Within r2SCAN+rVV10, the band of the free N-H stretch of hydrogen-bonded NH2 bonded to Hf and Si (one mode per cell) at the reacting site after the step N-HfCl3* + NH3 → N-HfCl2(NH2)* + HCl (earlier: HfCl4 binds at N-H and loses Cl as HCl) on β-Si3N4(0001) with 6.0 NH2 and 6.0 NH per nm² (1.5 nm² cell) (remark: such values missed their lab check in r2SCAN+rVV10; the product may have lower forms; rough for a hydrogen-bonded group) is found to have a 0→1 transition wavenumber (Morse oscillator estimate) of 3287 cm^-1. Within r2SCAN+rVV10, the band of the O-H stretch of hydrogen-bonded OH bonded to Hf and Si (one mode per cell) at the reacting site before the step O-HfCl3* + N2H4 → O-HfCl2(NHNH2)* + HCl (earlier: HfCl4 binds at O-H and loses Cl as HCl) on α-cristobalite SiO2(101) with 4.9 single silanols per nm² (1.6 nm² cell) (remark: such values missed their lab check in r2SCAN+rVV10; rough for a hydrogen-bonded group) is found to have a 0→1 transition wavenumber (Morse oscillator estimate) of 3326 cm^-1. The band of the O-H stretch of hydrogen-bonded OH bonded to two Hf (3 modes per cell) on hydroxylated m-HfO₂(-111) (per nm²: 2.3 terminal OH, 2.3 μ-OH, 2.3 H₂O) (cell covering 1.3 square nanometres) was studied in r2SCAN+rVV10 (remark: such values missed their lab check in r2SCAN+rVV10; rough for a hydrogen-bonded group), where its 0→1 transition wavenumber (Morse oscillator estimate) equals 3358 cm^-1. Within r2SCAN+rVV10, the band of the O-H stretch of hydrogen-bonded OH bonded to two Al (the 2nd highest in wavenumber of 3 such; one mode per cell) at the reacting site after the step O-H* + SiMe3Cl → O-SiMe3* + HCl on hydroxylated α-Al2O3(0001), with 15.3 bridging OH per nm² (1.4 nm² cell) (remark: such values missed their lab check in r2SCAN+rVV10; the product may have lower forms; rough for a hydrogen-bonded group) is found to have a 0→1 transition wavenumber (Morse oscillator estimate) of 3570 cm^-1. Within r2SCAN+rVV10, the band of the O-H stretch of weakly hydrogen-bonded OH bonded to three Mg and Mo (2 modes per cell) at the reacting site after the step O-H* + MoO2Cl2 → O-MoO2Cl* + HCl on hydroxylated MgO(111), with 13.1 bridging OH per nm² (0.9 nm² cell) (remark: such values missed their lab check in r2SCAN+rVV10; the product may have lower forms; rough for a hydrogen-bonded group) is found to have a 0→1 transition wavenumber (Morse oscillator estimate) of 3559 cm^-1. The band of the antisymmetric N-H stretch of weakly hydrogen-bonded NH2 bonded to Al (4 modes per cell) at the reacting site before the step N-H* + Hf(NMe2)4 → N-Hf(NMe2)3* + HNMe2 on (10-10) surface of AlN with one NH₂ group bonded to each outermost aluminum and one hydrogen atom to each outermost nitrogen (cell covering 0.9 square nanometres) was studied in r2SCAN+rVV10 (remark: rough for a hydrogen-bonded group), where its 0→1 transition wavenumber (Morse oscillator estimate) equals 3395 cm^-1.